## Mg4ZnO5 (I4/mmm), -1.2% biaxial strain in the (001) plane
DFT (PBEsol) results
mean atomic volume: 9.3 A^3/atom